According to r2SCAN+rVV10, Cu₃(SeO₃)₂Cl₂ in C2/m has a bulk modulus divided by modulus of rigidity of 2.28, a vl of 3.59 km s⁻¹, a transverse sound velocity of 1.89 km s⁻¹, a vm of 2.11 km s⁻¹, a θD of 255 K and a κL,min of 0.67 W/m-K.